| Crystal | Space group | System | Method | Result |
|---|---|---|---|---|
| Mg2Zn3O5 | C2/m | +4.5% shear strain between [010] and [100] | DFT (PBE) | electron effective mass m* 0.24 m₀ |
| rhombohedral FeCo3Si4 | R3 | - | DFT (PBE) | net magnetization 0.11 μB per atom |
| monoclinic SnTiHf2S8 | Cm | -1.5% biaxial strain in the (100) plane | PBE+D3(BJ) | unit-cell parameter a 13.11 Å; b 3.508 Å; c-axis length 12.24 Å; ρ_calc 5.229 g/cm3; mean nearest-neighbor separation 2.479 Å; min. Ti–1NN distance 2.379 Å |
| WMoO5 | Amm2 | -1.5% biaxial strain in the (100) plane | MACE-MPA-0 (machine-learned potential) | mean atomic volume 13.9 Å³/atom |
| orthorhombic VAsBr | Cmmm | at 2 GPa | r2SCAN meta-GGA | average DOS within approximately ±0.4 eV of the Fermi level 0.480 states/eV per atom; spin polarization near E_F 10.40 %; maximum local spin moment 1.905 Bohr magnetons |
| Y2O2Se | P-3m1 | -2% uniaxial strain along [0001] | HSE06@PBE | calculated minimum vertical band gap 3.501 eV |
| SbGa3N2AsP | Cm | - | r2SCAN meta-GGA | average DOS within approximately ±0.2 eV of the Fermi level 0.108 states/eV per atom |
| WMo2VSe8 | P-6m2 | +0.5% biaxial strain in the (0001) plane | rVV10 | average DOS within approximately ±0.4 eV of the Fermi level 0.174 states/eV per atom; spin polarization near E_F -24.19 %; maximum local spin moment 0.820 Bohr magnetons |